When substitutional P on the Sb site (P_Sb) (site 2 of 3) in ordered In0.25Ga0.75As0.25Sb0.75 (space group #6) (1 in 12) is calculated with DFT-HSE06, the calculated gap between filled and empty levels is 0.000 eV.
We ran DFT-HSE06 on a neutral As vacancy (V_As) (next to 4 Al) in ordered In0.25Al0.75P0.5As0.5 (space group #156) (32-atom cell) and found that its calculated gap between filled and empty levels is 0.000 eV.
When substitutional Ir on the Ag site (Ir_Ag) in tetragonal InAgS2 (1 in 8) is calculated with DFT-r2SCAN (remark: doubtful: the moment doesn't fit the electron count, so bands are partly filled on this k-mesh), the calculated gap between filled and empty levels is 0.000 eV.
When substitutional As on the Te site (As_Te) in Cu2MgGeTe4 (space group #121) (12.5% As) is calculated with DFT-PBEsol, the calculated gap between filled and empty levels is 0.000 eV.
When Sn6Ge3Si5 (space group #8) is calculated with SOGGA, the calculated gap between filled and empty levels is 0.000 eV.
When Ca3Bi2Sb (space group P63/mcm) is calculated with SOGGA, the calculated gap between filled and empty levels is 0.000 eV.
When a neutral Sb vacancy (V_Sb) in ordered In0.75Al0.25As0.5Sb0.5 (space group #38) (32-atom cell) is calculated with DFT-PBEsol, the calculated gap between filled and empty levels is 0.000 eV.
We ran rVV10 on neutral antisite Te on the Se sublattice (Te_Se) (site 2 of 5) in ordered In0.5Ga0.5Se0.625Te0.375 (space group #6) (32-atom cell) and found that its calculated gap between filled and empty levels is 0.019 eV.
When neutral antisite Se on the Sn sublattice (Se_Sn) in a sheet of SnPd5Se2 (32-atom cell) is calculated with rev-vdW-DF2, the calculated gap between filled and empty levels is 0.000 eV.
We ran DFT-PBEsol on Sn substituting for In in chalcopyrite AgInSe2 (space group I-42d) (1 in 8) and found that its calculated gap between filled and empty levels is 0.000 eV.
We ran rMS-RPBEl on a neutral Hg vacancy (V_Hg) (site 1 of 3) in ordered HgSe0.75Te0.25 (space group #31) (32-atom cell) (remark: doubtful: the moment doesn't fit the electron count, so bands are partly filled on this k-mesh) and found that its calculated gap between filled and empty levels is 0.000 eV.
We ran GFN1-xTB (tight binding) on a neutral Si vacancy in Ge5Si2 (space group Imma) (28-atom cell) and found that its calculated gap between filled and empty levels is 0.000 eV.
When In2BAs3 (space group #156) is calculated with DFT-r2SCAN, the calculated gap between filled and empty levels is 0.000 eV.
We ran r2SCANh on substitutional Fe on the In site (Fe_In) (site 1 of 3) in In3BAs2Sb2 (space group #1) (1 in 12) (remark: doubtful: the moment doesn't fit the electron count, so bands are partly filled on this k-mesh) and found that its calculated gap between filled and empty levels is 0.000 eV, its net spin moment of the cell is 4 μB and its largest spin moment on one atom is 3.386 μB.
When substitutional Hg on the Ga site (Hg_Ga) in ordered Ga0.25Al0.75As0.5Sb0.5 (space group #156) (1 in 4) is calculated with DFT (LDA), the calculated gap between filled and empty levels is 0.000 eV.
We ran r2SCAN+rVV10 on a neutral Se interstitial in Sn4PtSe10 (space group P-3m1) (45-atom cell) (remark: doubtful: the cells may differ in a second way, such as a distortion that only some of them made, so their differences needn't come from the stated change) and found that its calculated gap between filled and empty levels is 0.000 eV.
We ran MS1 on Bi2Sb2Te3 (space group R-3m) and found that its calculated gap between filled and empty levels is 0.000 eV.
When substitutional Si on the Hg site (Si_Hg) in beta-HgS (1 in 27) is calculated with DFT-r2SCAN, the calculated gap between filled and empty levels is 0.000 eV.
When ZnHg2Cd3Se6 (space group #6) is calculated with N12, the calculated gap between filled and empty levels is 0.048 eV.
We ran DFT-r2SCAN on substitutional P on the S site (P_S) (next to 3 Bi) in BiScS3 (space group #11) (1 in 24) and found that its calculated gap between filled and empty levels is 0.513 eV.
When a neutral P vacancy (next to 1 Al and 3 Ga) in Ga4AlP3Sb2 (space group Cm) (30-atom cell) is calculated with DFT-HSE06, the calculated gap between filled and empty levels is 0.000 eV.
When a neutral Y interstitial (Y_i) in In3CoY8 (space group #186) (24-atom cell) is calculated with DFT-PBEsol, the calculated gap between filled and empty levels is 0.000 eV.
We ran rev-vdW-DF2 on a neutral Ge-on-In antisite (site 6 of 6) in ZnIn6GeN8 (space group Pm) (32-atom cell) and found that its calculated gap between filled and empty levels is 0.000 eV.
When substitutional N on the C site (N_C) (site 1 of 4) in ordered Ge2.75Si0.25C (space group #6) (1 in 8) is calculated with r2SCAN-L, the calculated gap between filled and empty levels is 0.000 eV.
We ran DFT-r2SCAN on Zr9Si15Ge2C22 (space group P3) (close pair) and found that its calculated gap between filled and empty levels is 0.141 eV.
When Hf2Pt (space group Fd-3m) is calculated with DFT-r2SCAN, the calculated gap between filled and empty levels is 0.076 eV.
We ran DFT-HSE06 on substitutional Sb on the Si site (Sb_Si) in UBaSi2O8 (space group #63) (1 in 4) and found that its calculated gap between filled and empty levels is 1.765 eV, its net spin moment of the cell is 1 μB and its largest spin moment on one atom is 0.337 μB.
We ran DFT-PBEsol on Se substituting for As in CdSnAs2 (space group P-4m2) (1 in 16) and found that its calculated gap between filled and empty levels is 0.000 eV.
When substitutional Ni on the Cd site (Ni_Cd) in chalcopyrite CdGeAs2 (1 in 8) is calculated with DFT-r2SCAN (remark: doubtful: the moment doesn't fit the electron count, so bands are partly filled on this k-mesh), the calculated gap between filled and empty levels is 0.000 eV.
When substitutional Ag on the Al site (Ag_Al) in TiSi2-type Al2Ru (1 in 16) is calculated with LAK, the calculated gap between filled and empty levels is 0.000 eV.
We ran DFT-HSE06 on substitutional P on the S site (P_S) (site 3 of 3) in Ti2Ba3S7 (space group #139) (1 in 14) and found that its calculated gap between filled and empty levels is 0.000 eV.
We ran GW (G₀W₀@r2SCAN) on substitutional Au on the vanadium site (Au_V) in scheelite-type VYO4 (1 in 4) and found that its calculated gap between filled and empty levels is 1.182 eV.